Compound  Symmetry  Functional  Refractive index at 589 nm for light polarized along b  n (λ = 589 nm, E at 56° to c)  Index of refraction at 30° to the a-axis for a wavelength of 589 nm
PbRuF5  C2/c  r²SCAN shifted to the HSE06 gap  1.71  1.76  1.76